DFT results

Compound  Symmetry  Case  Functional  Remark  WF shift vs. the pristine surface [eV]
Cu  #225  foreign Co atom on the (100) crystal face, unreconstructed, with the step along [011], on the vicinal (9 -1 1) surface with terraces 11.4 Å wide, one Co per 7.6 Å of step, with Co as an adatom on the terrace  DFT-PBEsol  converged only to about 0.04 eV  -0.22